Computed values

* InSbS2 (#123): DFT (PBEsol) lowest zone-center optical phonon frequency (negative if imaginary) 54.23 cm^-1